r2SCAN predicts that MgCdSe₂ (#156) has a lattice constant a of 4.281 Å and a lattice constant c of 6.951 Å.
PET-OMat-S (machine-learned potential) predicts that Ca6SiGeN2 (Fm-3m) has a bulk modulus of 54 GPa.
LDA predicts that the (110) surface of CdPdO2 (Pmna) (5.3 Å film) has a computed band gap of 0.6 eV.
PBE predicts that a neutral C vacancy (next to 1 Ge, 1 Si and 2 Sn) in SnGeSi2C4 (Pm) (32-atom cell, from the pure elements) (remark: doubtful: it includes the strain energy of another functional's geometry) has a formation energy of 0.8 eV.
PBE+D3(BJ) predicts that I substituting for S in 1T-HfS2 (P-3m1) (under -3% of biaxial strain in the (0001) plane, 1 in 18) has a substitution energy of 0.9 eV.
PBE gives a MgIn₃(111) slab (#221) (5.4 Å thick layer) (remark: doubtful: the k-mesh, or the interpolation on it, may be too coarse) a work function of 4.0 eV.
PBEsol gives NaLiTaNbO₆ (#146) a transverse speed of sound in a polycrystal of 3.355 km/s and an elastic Debye temperature of 493.2 K.
LDA predicts that a Va_Zr⁰ center (site 1 of 2) in HfZr₃O₈ (#111) (24-atom simulation cell) has a net spin moment of the cell of 4 μB and a largest spin moment on one atom of 0.652 μB.